Computed values

Within GGA-PBEsol, tetragonal BaPdSn3 (I4mm) is found to have a logarithmic mean energy of the phonons that couple of 10.2 meV and a product of λ and the phonons' mean square energy of 50 meV². hexagonal YZnGe (P-6m2) was studied in GGA-PBEsol, where its logarithmic mean energy of the phonons that couple equals 9.8 meV, its London penetration depth without defects equals 55 nm, its coherence length without defects equals 341 nm, its spread of the superconducting gap over the Fermi surface equals 47 % and its product of λ and the phonons' mean square energy equals 99 meV². CaC6 (R-3m) was studied in GGA-PBEsol, where its logarithmic mean energy of the phonons that couple equals 29.4 meV, its London penetration depth without defects equals 44 nm, its coherence length without defects equals 59 nm, its spread of the superconducting gap over the Fermi surface equals 64 %, its product of λ and the phonons' mean square energy equals 4109 meV² and its depairing current density without defects equals 87 MA/cm². tetragonal Li2AgSi2 (I4_1/amd) was studied in GGA-PBEsol, where its logarithmic mean energy of the phonons that couple equals 20.2 meV and its product of λ and the phonons' mean square energy equals 240 meV². Within GGA-PBEsol, TiReTc2 (I4/mmm) is found to have a logarithmic mean energy of the phonons that couple of 16.8 meV, a London penetration depth without defects of 58 nm, a coherence length without defects of 29 nm, a spread of the superconducting gap over the Fermi surface of 43 % and a product of λ and the phonons' mean square energy of 340 meV². YPd2B2C (I4/mmm) was studied in GGA-PBEsol, where its logarithmic mean energy of the phonons that couple equals 19.5 meV, its London penetration depth without defects equals 60 nm, its coherence length without defects equals 12 nm, its spread of the superconducting gap over the Fermi surface equals 60 % and its product of λ and the phonons' mean square energy equals 1483 meV². Within GGA-PBEsol, cubic Li3Pb (Fm-3m) is found to have a logarithmic mean energy of the phonons that couple of 11.9 meV, a London penetration depth without defects of 41 nm, a coherence length without defects of 1638 nm and a product of λ and the phonons' mean square energy of 249 meV². Within GGA-PBEsol, tetragonal CaPdN (P4_2/mmc) is found to have a logarithmic mean energy of the phonons that couple of 24.7 meV and a product of λ and the phonons' mean square energy of 192 meV². orthorhombic SrGeH (Cmcm) was studied in GGA-PBEsol, where its logarithmic mean energy of the phonons that couple equals 12.7 meV, its London penetration depth without defects equals 65 nm, its coherence length without defects equals 703 nm and its product of λ and the phonons' mean square energy equals 352 meV². hexagonal Ba5Al5Pb (P-6m2) was studied in GGA-PBEsol, where its logarithmic mean energy of the phonons that couple equals 10.6 meV, its London penetration depth without defects equals 99 nm, its coherence length without defects equals 2807 nm and its product of λ and the phonons' mean square energy equals 96 meV². Within GGA-PBEsol, BaRh2Ge2 (I4/mmm) is found to have a logarithmic mean energy of the phonons that couple of 13.1 meV and a product of λ and the phonons' mean square energy of 51 meV². Within GGA-PBEsol, TlInBi (P63/mmc) is found to have a logarithmic mean energy of the phonons that couple of 5.1 meV, a London penetration depth without defects of 48 nm, a coherence length without defects of 138 nm, a spread of the superconducting gap over the Fermi surface of 29 % and a product of λ and the phonons' mean square energy of 43 meV². tetragonal AcTh2 (I4/mmm) was studied in GGA-PBEsol, where its logarithmic mean energy of the phonons that couple equals 7.4 meV, its London penetration depth without defects equals 48 nm, its coherence length without defects equals 52 nm, its spread of the superconducting gap over the Fermi surface equals 24 % and its product of λ and the phonons' mean square energy equals 69 meV². tetragonal LaIrIn5 (P4/mmm) was studied in GGA-PBEsol, where its logarithmic mean energy of the phonons that couple equals 10.9 meV and its product of λ and the phonons' mean square energy equals 43 meV². Within GGA-PBEsol, orthorhombic LiGaAl (Cmmm) is found to have a logarithmic mean energy of the phonons that couple of 17.1 meV, a London penetration depth without defects of 32 nm, a coherence length without defects of 684 nm, a spread of the superconducting gap over the Fermi surface of 41 % and a product of λ and the phonons' mean square energy of 264 meV². Within GGA-PBEsol, hexagonal SrAu5 (P6/mmm) is found to have a logarithmic mean energy of the phonons that couple of 6.9 meV and a product of λ and the phonons' mean square energy of 24 meV².